Computed values

When Cu2RuS3 in Pmmn, orthorhombic is calculated with r²SCAN+rVV10, the E_f is -0.17 eV atom⁻¹.
We ran r²SCAN on Co4Pt5Sb in P4/m, tetragonal and found that its E_f is -0.13 eV atom⁻¹.
When Sn3Se5 in P21/m, monoclinic is calculated with r²SCAN+rVV10, the E_f is -0.43 eV atom⁻¹.
We ran r²SCAN on Mg5O3 in R-3m, rhombohedral and found that its E_f is -2.10 eV atom⁻¹.
When Sr2Be2Si15 in R3 is calculated with r²SCAN, the E_f is -0.04 eV atom⁻¹.
When LaTiSbS6 in P6322, hexagonal is calculated with r²SCAN+rVV10, the E_f is -1.12 eV atom⁻¹.
We ran r²SCAN+U on BiCoO3 in Cc, monoclinic and found that its E_f is -1.22 eV atom⁻¹.
When CrCoAl2 in P4/mmm, tetragonal is calculated with r²SCAN, the E_f is -0.35 eV atom⁻¹.
We ran r²SCAN on BaCaPd2O5 in Aem2, orthorhombic and found that its E_f is -1.68 eV atom⁻¹.
We ran r²SCAN on LaSc2Ge3 in P63/mmc and found that its E_f is -0.76 eV atom⁻¹.
When CrAl3 in I4/mmm is calculated with r²SCAN, the E_f is -0.20 eV atom⁻¹. Experiment gives CrAl3 (phase not stated) a formation enthalpy of -12 kcal/mol (298 K).
We ran r²SCAN+rVV10 on Pb5Ti6GeO18 in P4mm, tetragonal and found that its E_f is -2.56 eV atom⁻¹.